Calculated properties

r²SCAN+rVV10 predicts that hexagonal BN [P6_3/mmc, #194] (layered hexagonal form, shear on (0001) in [2-1-10], remaining stress components zero) has a B-N bond length (most elongated bond of this type) under a shear strain of 0% of 1.443 Å, a B-N bond length (most elongated bond of this type) under a shear strain of 1.4% of 1.443 Å, a B-N bond length (most elongated bond of this type) under a shear strain of 3.5% of 1.443 Å, a B-N bond length (most elongated bond of this type) under a shear strain of 7% of 1.443 Å, a B-N bond length (most elongated bond of this type) under a shear strain of 8.8% of 1.443 Å and a B-N bond length (most elongated bond of this type) under a shear strain of 10.5% of 1.443 Å. DD-r²SCAN gives substitutional Li on the Zn site paired with substitutional N on the O site in zincite (ZnO) (lowest-energy configuration for each charge state) (remark: not checked against measurements) a lowest principal elastic dipole moment at charge -1 and EF = Ev (positive sign: defect expands the lattice) of -1.6 eV, a P2 (principal elastic dipole components ordered P1 ≤ P2 ≤ P3, positive = expansive), q = -1, EF = E_VBM of -0.3 eV and a highest elastic dipole principal value for the defect with charge -1, Fermi level at the top of the valence band (expansion positive) of -0.3 eV. LC-ωPBE-D3(BJ)/SMD//B3LYP-D4 gives the aqueous cleavage of the Si-O bond of Si(CH3)2-O in the ring Si(CH3)2O(SiH2O)3 (a cluster model of a low-k organosilicate) by F⁻ (associative pathway, 3 additional explicit waters, etchant concentration 1 mol/L) (remark: this method missed its lab check; the change with temperature is unreliable) a log10 of the reaction rate per bond in 1/s from the Eyring equation at 80 °C with 1 M etchant of -2.2. transition-state theory on HSE06-D3(BJ)//r²SCAN+rVV10 with a CCSD(T) cluster correction predicts that the etch step (*Si)3Si• + PF5(g) → (*Si)3SiF + PF4(g) (the dangling bond taking F from PF5) on Si(111) with one F on each top Si atom (surface area of 1.15 nm² per cell) (remark: this method missed its lab check on barriers; semilocal DFT tends to lower or remove radicals' barriers) has a log10 of the rate coefficient in s⁻¹ for crossing the activation barrier from the adsorbed state, 25 °C of -9.2 and a log10 of the rate coefficient in s⁻¹ for crossing the activation barrier from the adsorbed state, 250 °C of -0.1. transition-state theory with Eckart tunneling on ωB97M-V//ωB97X-D3(BJ) predicts that the reaction of SiI3OCH3 with HI to form SiI4 and CH3OH in the gas phase (remark: this method missed its lab check on rates) has a log10 of the ratio of reaction rate to collision rate at 100 °C in the high-pressure limit of -19.3, a log10 of the ratio of reaction rate to collision rate at 200 °C in the high-pressure limit of -16.3, a log10 of the ratio of reaction rate to collision rate at 300 °C in the high-pressure limit of -14.3 and a log10 of the ratio of reaction rate to collision rate at 400 °C in the high-pressure limit of -12.9. ωB97X-D3(BJ) gives the TS of the protolysis SiF2(NH2)2(g) + NH3(g) → SiF(NH2)3(g) + HF(g) (along the singlet reaction coordinate) a H-F distance (forming bond) of 1.21 Å and a Mayer bond order of the forming H-F bond of 0.42. PBEsol predicts that S_i diffusion in cubic GaAs (path: the lowest for long-range travel, charge 0) (remark: the same calculation in r2SCAN missed its lab check) has a migration volume ΔVm = ∂Em/∂P of 3.6 Å^3, a strain derivative of the migration barrier for biaxial strain in the (001) plane (tensile positive), minimum over orientations of -39 meV/%, a strain derivative of the migration barrier for biaxial strain in the (001) plane (tensile positive), maximum over orientations of 27 meV/%, a lower limit over orientations of the slope of hopping barrier versus tensile strain, uniaxial loading along [110] of -37 meV/% and a maximum strain derivative of the migration barrier over orientations, uniaxial stress along [110] (tensile strain positive) of 64 meV/%. r²SCAN+rVV10 gives Hf0.5Zr0.5O2 in the tetragonal P42/nmc phase with 3.12% germanium and 3.12% cerium substitution on the cation sublattice (σ = 0, single SQS configuration, Hf15Zr15GeCeO64) an average Born effective charge of Ge of 3.84 e, an average Born effective charge of Hf of 5.32 e, an average Born effective charge of Zr of 5.41 e, an average Born effective charge of Ce of 5.34 e and an average Born effective charge of O of -2.66 e. rev-vdW-DF2 gives Zn in place of one Ta atom 3.7 Å below the N-terminated ε-TaN(10-11) surface (remark: this method missed its lab check on pure metals) an E_sub (Zn replacing Ta, solid Zn and Ta as references) of 3.97 eV. r²SCAN gives an extra C atom in amorphous Ru70Ta30 (in one cell, at the highest saddle of the easiest endless path, with nearby atoms Ru 1.92, Ru 2.03, Ta 2.07, Ta 2.17 Å away) (remark: a learned potential made the glass) an AIM charge of C of -1.11 e, a C partial volume (approx.) of 7.7 Å^3 and a Δr_max over all host atoms (found for Ta) of 0.64 Å. CCSD(T)//ωB97X-D3(BJ) predicts that the gas-phase dissociative electron attachment e⁻ + TaCl3(OEt) → TaCl2(OEt)⁻ + Cl (remark: not checked against measurements) has a thermochemical threshold Eth(0 K) of 3.36 eV. r²SCAN gives V_O near the SiO2/GaN interface on the polar faces of GaN (6.1 Å into the amorphous SiO2 from interface 1, the Ga face, (0001), of GaN against SiO2, total charge +1, reaction: Si-H-Si → Si-Si + H on a nearby anion) (remark: one path at one site in one model; the products have a lower arrangement; not checked against measurements) an energy difference between final and initial states, E_f − Ei of 1.35 eV.